Calculated properties

RPBE//rev-vdW-DF2 run on reaction Al(acac)I2* → AlI2* + acac* on Al/Cu-terminated θ-CuAl2(101), acac: acetylacetonate (remark: the path may rise further; only an estimate, as no saddle converged; the reactant is unbound in this method, so this means little; the top lies below the separated reactants or products) finished: activation barrier from the adsorbed reactant = -0.28 eV